Calculated properties

lacunar spinel GaV$_{4}$Se$_{8}$ in F$\bar{4}$3m
functional: r²SCAN
imaginary part of the interband dielectric function at 0.5 eV: 3.2
imaginary part of the interband dielectric function at 0.75 eV: 1.5
imaginary part of the interband dielectric function at 1 eV: 4.4
imaginary part of the interband dielectric function at 1.25 eV: 8.0
imaginary part of the interband dielectric function at 1.5 eV: 3.3
imaginary part of the interband dielectric function at 2 eV: 9.7

La3Ni4Al2 in C2/m
functional: r²SCAN
imaginary part of the interband dielectric function at 3 eV: 13
imaginary part of the interband dielectric function at 5 eV: 5.4